DFT results

CuBa2O3 (100) surface (Immm), 9.4 Å film; LDA (remark: doubtful: it includes the strain energy of another functional's geometry); surface energy γ: 1.36 J m-2
ordered Cd0.5Hg0.5Se0.5Te0.5 (010) surface (Pmc21), 7.7 Å film; MACE-MPA-0 (machine-learned potential); surface energy γ: 0.14 J m-2
β-PbO2 (P42/mnm), (110) surface, 7.1 Å film; optB88-vdW; surface energy γ: 0.78 J m-2
HgRbF2Br (110) surface (P21/m), 15.6 Å film; HSE06 (remark: doubtful: it includes the strain energy of another functional's geometry); surface energy γ: 0.09 J m-2
Al5Ni3PtIr (110) surface (P4mm), 6.2 Å film; HSE06 (remark: doubtful: it includes the strain energy of another functional's geometry); surface energy γ: 1.72 J m-2
In2AlNAs2 (I-4m2), (100) surface, 4.0 Å film; LDA (remark: doubtful: it includes the strain energy of another functional's geometry); surface energy γ: 0.66 J m-2
Sr2Pd4As3 (I-4m2), (100) surface, 6.4 Å film; SCAN+rVV10 (remark: doubtful: it includes the strain energy of another functional's geometry); surface energy γ: 1.22 J m-2
L12 FeNi3 (311) surface, 5.3 Å film; EAM (force field); surface energy γ: 2.06 J m-2